Computed values

crystal, functional, remark, result
"C2/m Gd3BiO3(20-1) on Fd-3m Si(111), fit 3", r2SCAN+rVV10, -, work of separation per unit area 2.50 J m⁻²; shortest film–substrate distance 2.58 Å; interface dipole potential step ΔV -0.837 eV
"Fm-3m TiN(100) on F-43m LuNiSb(100), fit 4", r2SCAN+rVV10, this method failed a lab check: work of separation, work of separation per unit area 1.51 J m⁻²
film of Ca₃BiN(100) on Sr₄As₂O(001), r2SCAN+rVV10, -, work of separation per unit area 0.969 J m⁻²; shortest film–substrate distance 2.36 Å; interface dipole potential step ΔV 0.116 eV
film of TiGa₃(101) on SnO₂(101), r2SCAN+rVV10, this method failed a lab check: work of separation, work of separation per unit area 2.65 J m⁻²
film of W₅Si₃(100) on BaAgSb(101̄0), r2SCAN+rVV10, this method failed a lab check: work of separation, work of separation per unit area 1.43 J m⁻²
"film of MgCl₂(0001) on B₆P(101̄1), coincidence cell 3", r2SCAN+rVV10, -, work of separation per unit area 0.190 J m⁻²; shortest film–substrate distance 3.47 Å; interface dipole potential step ΔV -0.160 eV
film of Al(110) on ZnGeP₂(101), r2SCAN+rVV10, this method failed a lab check: work of separation, work of separation per unit area 1.31 J m⁻²
"film of Au(100) on NdScO₃(101), coincidence cell 3", r2SCAN+rVV10, this method failed a lab check: work of separation, work of separation per unit area 1.28 J m⁻²
film of Ta₂O₅(100) on ZnTe(110), r2SCAN+rVV10, -, work of separation per unit area 0.277 J m⁻²; shortest film–substrate distance 2.05 Å; interface dipole potential step ΔV 0.191 eV
film of AlP(110) on NdSe₂(100), r2SCAN+rVV10, -, work of separation per unit area 0.482 J m⁻²; shortest film–substrate distance 2.30 Å; interface dipole potential step ΔV -0.416 eV
film of RbBr(100) on Bi₂OS₂(001), r2SCAN+rVV10, -, work of separation per unit area 0.241 J m⁻²; shortest film–substrate distance 3.42 Å; interface dipole potential step ΔV -0.478 eV
film of CoAl(110) on RuAl(110), r2SCAN+rVV10, -, work of separation per unit area 4.15 J m⁻²; shortest film–substrate distance 2.34 Å; work function of the film minus that of the substrate 0.172 eV